Simulation summary

crystal & space group & system & functional & volume [Å3/atom] \\
\hline
Fe7Ru & P-6m2 & at 16 GPa & optB88-vdW & 10.2 \\
HfO6SnSr2 & I4/m & - & DFT-PBE & 13.8 \\